{"compound": "InGaZnO4", "space_group": "P2/m", "system": "interstitial N, Ga and Zn ordered in rows, charge 0, spin 1/2, about Cs symmetry, nucleus: In with 5 O at 2.16 to 2.19 Å and 1 N at 2.18 Å, 2.18 Å from the atom with the most spin", "method": "DD-PBE0 on HSE06 geometries", "C_Q(¹¹⁵In) [MHz]": 125, "atomic spin population (Voronoi partitioning) [electrons]": -0.003}
{"compound": "bixbyite diindium trioxide", "system": "Mo–N complex (Mo_In–N_O), charge +1, spin 1/2, on the In site with 6 O at a mean 2.19 Å, about C1 symmetry, nucleus: In with 5 O at 2.16 to 2.19 Å and 1 N at 2.40 Å, 3.31 Å from the atom with the most spin", "method": "PBEsol on HSE06 geometries", "remark": "not a gapped ground state in this method", "C_Q(¹¹⁵In) [MHz]": 173, "atomic spin population (Voronoi partitioning) [electrons]": 0.003}